Calculated properties

With r²SCAN+rVV10, we obtain for one F atom on free-standing graphene with a trivacancy (at the transition state for passing through) a harmonic wavenumber of the guest with the sheet held still (highest mode) of 844 cm-1 and a harmonic wavenumber of the guest with the sheet held still (2nd highest mode) of 419 cm-1.
Calculations on the reaction HF(g) → HF(surface, split or whole) on hydroxylated α-Al2O3(1-102), with 4.1 terminal OH and 4.1 bridging OH per nm², after adsorbing 6.6 HF per nm² (1.22 nm² cell) with HSE06//r²SCAN+rVV10 (remark: not checked against measurements; a rebuilt layer, which a real surface needn't reach; the starting surface has a lower form) yield a mean reaction energy (from zero up to this coverage) of -1.69 eV and a mean reaction energy (from 4.9 per nm² up to this coverage) of -0.97 eV.
With r²SCAN, we obtain for a Zn atom (bonded to 4 O; 3.20 Å from the defect) at an O vacancy holding one H (charge +1; as H on metal; the missing O was bonded to 1 Ga and 3 Zn; nearest metals Ga at 1.9 Å, Zn at 2.0 Å, Zn at 2.5 Å, Zn at 2.6 Å and Zn at 3.5 Å) in non-crystalline Ga-Zn oxide of metal composition Ga:Zn = 1:2 (remark: such values missed their lab check; a learned potential made the glass) a quadrupole coupling C_Q of ⁶⁷Zn of -23.1 MHz and a field-gradient asymmetry η of 0.61.
With r²SCAN with semicore states, we obtain for an In atom (bonded to 6 O at 2.10 to 2.32 Å) in non-crystalline In-Zn oxide of metal composition In:Zn = 1:1 (defect-free, quenched sample 7) (remark: such values missed their lab check, which had only other elements; a learned potential made the glass) a quadrupole coupling C_Q of ¹¹⁵In of -179 MHz.